At the HSE06 on r2SCAN geometries level, an O atom (bonded to 1 In, 1 Ga and 1 Zn; to 2 Ga and 1 Zn without the defect; 3.03 Å from the defect) at an O vacancy (charge 0; the missing O was bonded to 1 In, 1 Ga and 1 Zn; nearest metals In at 1.7 Å, Zn at 2.0 Å, Ga at 2.1 Å, Zn at 2.8 Å and Ga at 3.1 Å) in amorphous InGaZnO4 generated with a cooling rate of 3 K/ps (remark: such values missed their lab check; a learned potential made the glass; it may ionize in a larger cell) shows a ¹⁷O NMR quadrupolar coupling parameter C_Q of 5.55 MHz.